Simulation summary

Formula  Symmetry  Case  expt.  Theory  Computed E_gap [eV]
rock-salt LiCl  Fm-3m  biaxially strained by -1% in the (001) plane  unstrained LiCl (rock-salt, Fm-3m): band gap 9.5 eV (approximate)  GW (G0W0 from LDA)  9.24
silver gold selenide (AgAuSe)  Cmcm  -  -  MS2  0.00